Computed values

Within optB88-vdW//r²SCAN+rVV10, the reaction MoO2Cl2 → MoO2Cl* + Cl* at a full inhibitor layer of acetic acid (bound by AcOH → C2H3O* + O* + ½ H2; 3.9 per nm²), less one molecule per cell, on clean molybdenum (110) surface (1.54 nm² cell) (remark: not checked against measurements) is found to have a transition-state energy (relative to the separated reactants) of -1.97 eV, an activation barrier (from the adsorbed state) of 0.33 eV and a reaction energy (from the separated reactants to the adsorbed products) of -2.92 eV.
The reaction [C4H10N]* + Ru(tmm)(CO)3 → [C4H10N]Ru(tmm)(CO)2* + CO (Ru(tmm)(CO)3 = tricarbonyl(trimethylenemethane)ruthenium) at a full inhibitor layer of butylamine (bound by BuNH2 → C4H10N* + ½ H2; 5.6 per nm²), less one molecule per cell, on clean (100)-oriented TiN surface (1.78 nm² cell) was studied in rev-vdW-DF2//r²SCAN+rVV10 (remark: not checked against measurements; a higher saddle may lie on the way; a spectator ligand has slipped on or left its metal; an unconfirmed saddle), where its transition-state energy (relative to the separated reactants) equals 1.95 eV.
Within r²SCAN+rVV10, the reaction Hf(MeCp)2Me(OMe) → Hf(MeCp)2(OMe)* + Me* (Hf(MeCp)2Me(OMe) = methoxo(methyl)bis(methylcyclopentadienyl)hafnium) at a full inhibitor layer of acetic acid (bound by AcOH → C2H3O2* + ½ H2; 6.7 per nm²), less one molecule per cell, on clean copper (111) surface (1.48 nm² cell) (remark: not checked against measurements; an unconfirmed saddle; the inhibitors move aside, over an unknown barrier) is found to have a transition-state energy (relative to the separated reactants) of 0.80 eV, an activation barrier (from the adsorbed state) of 1.57 eV and a shift of the transition-state energy by the inhibitor (inhibited less uninhibited surface, each at its best site) of 1.43 eV.
The reaction Si-O + HCl → Si-Cl + H-O of one molecule with one Si-O bond in OSG (SiCOH) with one methyl group per Si atom (modeled as Si22C22O33H66) (at one 1.64 Å bond picked for a low transition state, with the attacked Si bonded to O at 1.61, O at 1.64, O at 1.64 and C at 1.84 Å, and the leaving O to 2 Si at an angle of 127° to the bond) was studied in rev-vdW-DF2 on r²SCAN+rVV10 geometries (remark: barely checked against measurements; the glass is a bond-switching model; probably about 0.2 eV too low, to judge by coupled cluster on molecules), where its transition-state energy (relative to the free gas and the empty glass) equals 0.86 eV and its activation barrier (from the molecule's lowest state beside the bond) equals 1.36 eV.
The reaction [C5H7O2]* + Hf(OiPr)4 → OiPr* + [C5H7O2]Hf(OiPr)3 (Hf(OiPr)4 = tetraisopropoxohafnium) at a full inhibitor layer of acetylacetone (enol) (bound by Hacac + NH2* → C5H7O2* + NH3; 3.4 per nm²) on amorphous Si3N4 surface with 4.3 NH2 nm⁻² and 4.3 NH nm⁻² (1.16 nm² cell) was studied in rev-vdW-DF2//r²SCAN+rVV10 (remark: not checked against measurements; from a constrained structure, not a true saddle; its edge-sharing tetrahedra may be unusually reactive; one patch of a glass that a learned potential made; the slab has a lower form), where its transition-state energy (relative to the separated reactants) equals 4.54 eV.
Within PBE0-D3(BJ) on r²SCAN+rVV10 geometries, the reaction Si-O + H2O → Si-OH + H-O of one molecule with one Si-O bond in amorphous phase of Si4O5N2 (at one 1.62 Å bond picked as typical, with the attacked Si bonded to 3 O and 1 N, and the leaving O to 2 Si at an angle of 124° to the bond) (remark: barely checked against measurements; a learned potential made the glass; probably about 0.2 eV too low, to judge by coupled cluster on molecules; the attacked bond doesn't fully break; a higher saddle may lie on the way) is found to have a transition-state energy (relative to the free gas and the empty glass) of 1.40 eV and an activation barrier (from the molecule's lowest state beside the bond) of 1.88 eV.
Within r²SCAN+rVV10, the reaction O-H* + MoO2Br2 → O-MoO2Br* + HBr at a full inhibitor layer of (dimethylamino)trimethylsilane (bound by SiMe3(NMe2) + H* → SiC3H9* + C2H7N; 2.8 per nm²), less one molecule per cell, on a-SiO2 (4.1 OH/nm²) (1.45 nm² cell) (remark: not checked against measurements; one patch of a glass that a learned potential made; the slab has a lower form) is found to have a transition-state energy (relative to the separated reactants) of 0.26 eV, an activation barrier (from the adsorbed state) of 0.80 eV, a shift of the transition-state energy by the inhibitor (inhibited less uninhibited surface, each at its best site) of 0.31 eV, a reaction energy (from the separated reactants to the adsorbed products) of -0.19 eV and a reaction energy (from the separated reactants to the separated products) of 0.21 eV.
The reaction Si-O + HBr → Si-Br + H-O of one molecule with one Si-O bond in Si32P4O74 model of phosphosilicate glass with one phosphorus atom per eight silicon atoms (at one 1.61 Å bond picked as typical, with the attacked Si bonded to 4 O, and the leaving O to 2 Si at an angle of 162° to the bond) was studied in r²SCAN+rVV10 (remark: barely checked against measurements; the glass is a bond-switching model; probably about 0.2 eV too low, to judge by coupled cluster on molecules; the attacked bond doesn't fully break), where its transition-state energy (relative to the free gas and the empty glass) equals 1.73 eV and its activation barrier (from the molecule's lowest state beside the bond) equals 2.11 eV.